## amorphous InGaZnO4 with a low mass density of 5.24 g cm⁻³, O atom (bonded to 1 In, 1 Ga and 1 Zn at 1.83 to 2.04 Å), no defects, quench #8
HSE06 on r²SCAN geometries results
remark: such values missed their lab check; a learned potential made the glass
nuclear quadrupole coupling constant C_Q of ¹⁷O: 6.29 MHz